GGA-PBEsol run on ordered Si0.5Sn0.5 [#119], Ge_Sn (next to 4 Sn), 20% Ge doping finished: electronic DOS in a window of about ±0.4 eV centered on the Fermi energy = 0.069 states/eV per atom
PBEsol+DMFT run on VTi4N4 [#87], Mn_V, sublattice concentration 1/4 finished: largest long-lived d-shell local moment in the paramagnetic state = 0.581 μ_B, maximum instantaneous local moment of a d shell = 1.916 μ_B
r²SCAN run on Mn5FeCo4 [P4/mmm], (110) surface, 5.9 Å film finished: mean nearest-neighbor separation = 2.441 angstrom, extent of the slab's atomic coordinates along the surface normal = 4.223 angstrom, minimum atomic pair distance r_min = 2.397 angstrom
PET-MAD-S 1.6 (machine-learned potential) run on Ir9Ti2Sc [#123] finished: isotropic shear modulus μ (Hill approximation) = 154.8 GPa, Hill-averaged Young's modulus = 384.6 GPa, elastic constant C11 = 389.9 GPa, elastic constant C12 = 183.6 GPa, elastic constant C13 = 179.6 GPa, elastic constant C33 = 376.6 GPa